Calculated properties

DFT (r2SCAN) gives an O atom (bonded to 2 In and 1 Ga; 2.88 Å from the defect) at an O vacancy (charge +2; the missing O was bonded to 1 In and 2 Ga; nearest metals Ga at 1.9 Å, Ga at 2.0 Å, In at 2.4 Å, Ga at 3.3 Å and Ga at 3.5 Å) in low-density amorphous InGaZnO4 (4.75 g/cm³) (remark: such values missed their lab check; a learned potential made the glass) a nuclear quadrupole coupling constant C_Q of ¹⁷O of 5.35 MHz and a quadrupolar asymmetry parameter ηQ of 0.02.